Computed values

According to DFT (r2SCAN), a Ga atom (with a share of the trapped electrons; neighbours O at 1.85, 1.88 and 1.89 Å; nearest metal Zn at 2.48 Å; 1.71 Å from the defect) at an O vacancy (charge 0; the missing O was bonded to 1 Ga and 2 Zn; nearest metals Zn at 1.6 Å, Ga at 1.7 Å, Zn at 1.8 Å, Zn at 2.7 Å and Zn at 3.3 Å) in amorphous form of InGaZnO4 (remark: such values missed their lab check; a learned potential made the glass; the sign means little, as η is near 1) has a quadrupole coupling C_Q of ⁷¹Ga of -11.9 MHz and a field-gradient asymmetry η of 0.95.